{"compound": "Al(C2H5)Cl2 adsorbed on RuAl(110) exposing both Al and Ru atoms", "method": "RPBE//rev-vdW-DF2", "remark": "the same calculation in rev-vdW-DF2 missed its lab check on binding energies", "harmonic free energy of adsorption at 10 Pa (200 °C) [eV]": 0.33, "harmonic free energy of adsorption at 10 Pa (300 °C) [eV]": 0.61, "harmonic free energy of adsorption at 10 Pa (400 °C) [eV]": 0.89}
{"compound": "SiI3OCH(CH3)2 adsorbed on Si/Ti-terminated Ti5Si3(0001)", "method": "r2SCAN+rVV10//rev-vdW-DF2", "remark": "the same calculation in rev-vdW-DF2 missed its lab check on binding energies; run without spin, with rev-vdW-DF2's change with spin added; the program warned about an electronic state; an adsorbate has partly split", "harmonic free energy of adsorption at 10 Pa (200 °C) [eV]": -1.82, "harmonic free energy of adsorption at 10 Pa (300 °C) [eV]": -1.52, "harmonic free energy of adsorption at 10 Pa (400 °C) [eV]": -1.22}
{"compound": "HF on Si-terminated ZrSi2(021) (cell axes c < a < b)", "method": "r2SCAN+rVV10//rev-vdW-DF2", "remark": "the same calculation in rev-vdW-DF2 missed its lab check on binding energies", "harmonic free energy of adsorption at 10 Pa (200 °C) [eV]": 0.51, "harmonic free energy of adsorption at 10 Pa (300 °C) [eV]": 0.72, "harmonic free energy of adsorption at 10 Pa (400 °C) [eV]": 0.94}
{"compound": "IrCp(CO)2 adsorbed on Ir(100)", "method": "RPBE//rev-vdW-DF2", "remark": "the same calculation in rev-vdW-DF2 missed its lab check on binding energies; an adsorbate's ring lies on the surface, and has nearly left its metal", "harmonic free energy of adsorption at 10 Pa (200 °C) [eV]": -1.04, "harmonic free energy of adsorption at 10 Pa (300 °C) [eV]": -0.73, "harmonic free energy of adsorption at 10 Pa (400 °C) [eV]": -0.42}
{"compound": "adsorbed SiF3CH3 on Pt(111)", "method": "rev-vdW-DF2", "remark": "this method missed its lab check on binding energies", "harmonic free energy of adsorption at 10 Pa (200 °C) [eV]": 0.82, "harmonic free energy of adsorption at 10 Pa (300 °C) [eV]": 1.04, "harmonic free energy of adsorption at 10 Pa (400 °C) [eV]": 1.26}
{"compound": "Al(C2H5)2Cl* on Al-terminated Al3Ta(110)", "method": "r2SCAN+rVV10//rev-vdW-DF2", "remark": "the same calculation in rev-vdW-DF2 missed its lab check on binding energies; some starts fell apart, so it may be short-lived", "harmonic free energy of adsorption at 10 Pa (300 °C) [eV]": -0.18, "harmonic free energy of adsorption at 10 Pa (400 °C) [eV]": 0.10}
{"compound": "HCHO adsorbed on Al/Cu-terminated η2-CuAl(001) (axes b < c < a)", "method": "optB88-vdW//rev-vdW-DF2", "remark": "the same calculation in rev-vdW-DF2 missed its lab check on binding energies", "harmonic free energy of adsorption at 10 Pa (200 °C) [eV]": -1.04, "harmonic free energy of adsorption at 10 Pa (300 °C) [eV]": -0.78, "harmonic free energy of adsorption at 10 Pa (400 °C) [eV]": -0.53}
{"compound": "Al(Me-amd)(C2H5)2 adsorbed on Al-terminated θ-CuAl2(001)", "system": "Me-amd: N,N'-dimethylacetamidinate", "method": "rev-vdW-DF2", "remark": "this method missed its lab check on binding energies", "harmonic free energy of adsorption at 10 Pa (200 °C) [eV]": -0.07, "harmonic free energy of adsorption at 10 Pa (300 °C) [eV]": 0.29}
{"compound": "SiCl3F adsorbed on Ni/Si-terminated NiSi(010) (axes b < a < c)", "method": "optB88-vdW//rev-vdW-DF2", "remark": "the same calculation in rev-vdW-DF2 missed its lab check on binding energies", "harmonic free energy of adsorption at 10 Pa (200 °C) [eV]": 0.72, "harmonic free energy of adsorption at 10 Pa (300 °C) [eV]": 0.96, "harmonic free energy of adsorption at 10 Pa (400 °C) [eV]": 1.19}
{"compound": "C2H2 adsorbed on Rh(100)", "method": "RPBE//rev-vdW-DF2", "remark": "the same calculation in rev-vdW-DF2 missed its lab check on binding energies", "harmonic free energy of adsorption at 10 Pa (200 °C) [eV]": -1.33, "harmonic free energy of adsorption at 10 Pa (300 °C) [eV]": -1.07, "harmonic free energy of adsorption at 10 Pa (400 °C) [eV]": -0.82}
{"compound": "AlH(CH3)2* on Al-terminated Ni2Al3(10-11)", "method": "r2SCAN+rVV10//rev-vdW-DF2", "remark": "the same calculation in rev-vdW-DF2 missed its lab check on binding energies", "harmonic free energy of adsorption at 10 Pa (200 °C) [eV]": -0.65, "harmonic free energy of adsorption at 10 Pa (300 °C) [eV]": -0.39, "harmonic free energy of adsorption at 10 Pa (400 °C) [eV]": -0.13}
{"compound": "MoOI3* on Si-terminated Mo5Si3(110)", "method": "r2SCAN+rVV10//rev-vdW-DF2", "remark": "the same calculation in rev-vdW-DF2 missed its lab check on binding energies", "harmonic free energy of adsorption at 10 Pa (200 °C) [eV]": -2.65, "harmonic free energy of adsorption at 10 Pa (300 °C) [eV]": -2.32, "harmonic free energy of adsorption at 10 Pa (400 °C) [eV]": -2.00}
{"compound": "Al(CH3CH(CH2)CH3)2(dmap) adsorbed on Al-terminated NiAl(100)", "system": "dmap: 1-dimethylamino-2-propoxide", "method": "r2SCAN+rVV10//rev-vdW-DF2", "remark": "the same calculation in rev-vdW-DF2 missed its lab check on binding energies", "harmonic free energy of adsorption at 10 Pa (200 °C) [eV]": -1.23, "harmonic free energy of adsorption at 10 Pa (300 °C) [eV]": -0.91, "harmonic free energy of adsorption at 10 Pa (400 °C) [eV]": -0.59}
{"compound": "SiH3N(CH3)2 adsorbed on Co/Si-terminated CoSi2(110)", "method": "rev-vdW-DF2", "remark": "this method missed its lab check on binding energies; an adsorbed state has a lower form, perhaps behind a barrier", "harmonic free energy of adsorption at 10 Pa (200 °C) [eV]": 0.47, "harmonic free energy of adsorption at 10 Pa (300 °C) [eV]": 0.75, "harmonic free energy of adsorption at 10 Pa (400 °C) [eV]": 1.02}
{"compound": "Mo(N(CH3)2)4 adsorbed on Si-terminated tetragonal MoSi2(112)", "method": "optB88-vdW//rev-vdW-DF2", "remark": "the same calculation in rev-vdW-DF2 missed its lab check on binding energies; some starts fell apart, so it may be short-lived", "harmonic free energy of adsorption at 10 Pa (200 °C) [eV]": -1.20, "harmonic free energy of adsorption at 10 Pa (300 °C) [eV]": -0.81, "harmonic free energy of adsorption at 10 Pa (400 °C) [eV]": -0.43}
{"compound": "CO2 on the Al-terminated (110) surface of D0₂₃ ZrAl3", "method": "r2SCAN+rVV10//rev-vdW-DF2", "remark": "the same calculation in rev-vdW-DF2 missed its lab check on binding energies", "harmonic free energy of adsorption at 10 Pa (200 °C) [eV]": 0.11, "harmonic free energy of adsorption at 10 Pa (300 °C) [eV]": 0.36, "harmonic free energy of adsorption at 10 Pa (400 °C) [eV]": 0.60}